Simulation summary

gaseous PdH, name: palladium monohydride by PBE0-D3(BJ)//ωB97X-D3(BJ) (remark: not checked against measurements) => ionisation energy (vertical) 8.77 eV, adiabatic ionization energy 8.74 eV, electron affinity at the fixed neutral geometry 1.12 eV, adiabatic EA 1.13 eV, anion vertical detachment energy 1.12 eV
gaseous WO2F, name: fluorodioxotungsten by CCSD(T)//ωB97X-D3(BJ) (remark: not checked against measurements) => ionisation energy (vertical) 10.21 eV, adiabatic ionization energy 9.72 eV, electron affinity at the fixed neutral geometry 2.37 eV, adiabatic EA 2.59 eV, anion vertical detachment energy 2.65 eV
gaseous SiH2(thf), name: dihydrido(tetrahydrofuran)silicon by ωB97M-V//ωB97X-D3(BJ) (remark: not checked against measurements) => ionisation energy (vertical) 7.40 eV, adiabatic ionization energy 6.64 eV, adiabatic electron affinity (anion is a weakly bound complex of fragments) 0.33 eV, E(neutral) − E(anion) at the optimised anion geometry (weakly bound fragments) 1.24 eV
gaseous TaCl4(NHtBu), name: (tert-butylamido)tetrachlorotantalum by ωB97M-V//ωB97X-D3(BJ) (remark: not checked against measurements) => ionisation energy (vertical) 9.91 eV, electron affinity at the fixed neutral geometry 1.92 eV, adiabatic EA 2.30 eV, anion vertical detachment energy 2.63 eV
gaseous AlH2Cl, name: chlorodihydridoaluminium by ωB97M-V//ωB97X-D3(BJ) => ionisation energy (vertical) 11.16 eV, adiabatic ionization energy 10.73 eV
gaseous As(NH2)2, name: diamidoarsenic by B2GP-PLYP-D3(BJ)//ωB97X-D3(BJ) (remark: not checked against measurements) => ionisation energy (vertical) 6.94 eV, adiabatic ionization energy 6.31 eV, adiabatic EA 0.57 eV, anion vertical detachment energy 0.88 eV
gaseous InMe2(OSiMe3), name: dimethyl(trimethylsiloxo)indium by B2GP-PLYP-D3(BJ)//ωB97X-D3(BJ) (remark: not checked against measurements) => ionisation energy (vertical) 9.36 eV, adiabatic ionization energy 8.45 eV, adiabatic EA 0.66 eV, anion vertical detachment energy 1.59 eV
gaseous CFCl2, name: dichlorofluoromethyl radical by PBE0-D3(BJ)//ωB97X-D3(BJ) (remark: not checked against measurements) => ionisation energy (vertical) 9.28 eV, electron affinity at the fixed neutral geometry 0.56 eV, anion vertical detachment energy 3.19 eV
gaseous SnH2(tBu), name: (tert-butyl)dihydridotin by r²SCAN-D4//ωB97X-D3(BJ) (remark: not checked against measurements) => ionisation energy (vertical) 7.59 eV, adiabatic ionization energy 6.93 eV, electron affinity at the fixed neutral geometry 1.17 eV, adiabatic EA 1.80 eV, anion vertical detachment energy 2.13 eV
gaseous NbH2, name: niobium dihydride by PBE0-D3(BJ)//ωB97X-D3(BJ) (remark: not checked against measurements; not a one-electron transition, so may not be a spectrum's first strong band) => ionisation energy (vertical) 7.64 eV
gaseous InMe2(OtBu), name: (tert-butoxo)dimethylindium by PBE0-D3(BJ)//ωB97X-D3(BJ) (remark: not checked against measurements; an electronic state is unsure) => ionisation energy (vertical) 8.61 eV
gaseous Rh(allyl), name: (allyl)rhodium by CCSD(T)//ωB97X-D3(BJ) (remark: not checked against measurements) => ionisation energy (vertical) 7.11 eV, adiabatic ionization energy 7.04 eV, electron affinity at the fixed neutral geometry 0.29 eV
gaseous PhCN, name: benzonitrile by CCSD(T)//ωB97X-D3(BJ) => ionisation energy (vertical) 9.91 eV, adiabatic ionization energy 9.71 eV, adiabatic EA 0.03 eV
gaseous RhI(CO)3, name: tricarbonyliodorhodium by CCSD(T)//ωB97X-D3(BJ) (remark: not checked against measurements) => ionisation energy (vertical) 8.61 eV, adiabatic ionization energy 8.64 eV, adiabatic EA 1.68 eV
gaseous NbBr5, name: niobium pentabromide by ωB97M-V//ωB97X-D3(BJ) (remark: not checked against measurements) => ionisation energy (vertical) 10.10 eV, adiabatic IP (cation undergoes rearrangement) 9.21 eV, electron affinity at the fixed neutral geometry 3.32 eV
gaseous Zr(MeCp)Me(OMe), name: methoxo(methyl)(methylcyclopentadienyl)zirconium by B2GP-PLYP-D3(BJ)//ωB97X-D3(BJ) (remark: not checked against measurements) => ionisation energy (vertical) 5.85 eV, adiabatic ionization energy 5.70 eV, electron affinity at the fixed neutral geometry 0.18 eV, adiabatic EA 0.25 eV, anion vertical detachment energy 0.30 eV